rev-vdW-DF2 predicts that the reaction Ni(Me-amd)2* → Ni(CH3NC(CH3)NCH2)(Me-amd)* + H* on Al/Ni-terminated NiAl(110) precovered with 12.2 Al per nm² (1.64 nm² cell, Me-amd: N,N'-dimethylacetamidinate) (remark: this method missed its lab check on clean surfaces' barriers; the surface itself rearranges) has an Ea,app (from the gas-phase reactant) of -3.06 eV. HSE06 on r2SCAN geometries gives an O atom (bonded to 1 In and 2 Ga; 2.24 Å from the defect) at an O vacancy holding one H (charge -1; as H on metal; the missing O was bonded to 3 Ga; nearest metals Ga at 1.6 Å, In at 2.2 Å, Ga at 2.3 Å, Ga at 2.9 Å and Ga at 3.4 Å) in amorphous InGaO_x (In/Ga = 1/2) (remark: such values missed their lab check; a learned potential made the glass; metals trap two of the electrons, and in HSE06 such forms are almost never as stable as charge +1) a nuclear quadrupole coupling constant C_Q of ¹⁷O of 6.62 MHz. ωB97X-D3(BJ) gives the metathesis reaction Ni(C2H5)Cl + Zn(C2H5)2 → Ni(C2H5)2 + Zn(C2H5)Cl in the gas phase an interatomic distance R(Ni-C) of the newly created bond in the first product of 1.86 Å, a Mayer bond index for the Ni-C bond formed in the first product of 0.88, a first product's Hirshfeld charge on nickel of 0.07 e, a d(Zn–Cl) of the new bond in the second product of 2.11 Å, a Zn–Cl Mayer bond order in the second product (new bond) of 1.02 and a partial atomic charge of zinc in the second product (Hirshfeld method) of 0.50 e. HSE06 hybrid DFT predicts that a substitutional nitrogen impurity at the oxygen site neighboring a substitutional titanium impurity at the indium site in bixbyite indium(III) oxide (charge +3, spin 1/2, on the In site with 6 O at a mean 2.19 Å, about C1 symmetry, nucleus: In with 5 O at 2.10 to 2.16 Å, 3.53 Å from the atom with the most spin) has an indium-115 quadrupole coupling constant eQV_zz/h of 240 MHz, an EFG asymmetry (Vxx − Vyy)/Vzz of 0.26, an integrated spin magnetization in the atom's Voronoi volume of 0.004 electrons, a p contribution to the site's PAW-sphere spin magnetisation of 0.001 electrons and a Nd↑ − Nd↓ in the atom's PAW sphere of 0.001 electrons.